Simulation summary

Task: estimate the SevenNet-0 (machine-learned potential) result for Ti3Mo2Si2C7 [No. 160] (remark: without LO-TO splitting).
Answer: highest-frequency Γ mode without LO–TO splitting 776 cm^-1

Task: estimate the r²SCAN result for NiInSn [No. 139] (using the NiAuSn cell parameters) (remark: without LO-TO splitting).
Answer: highest-frequency Γ mode without LO–TO splitting 225 cm^-1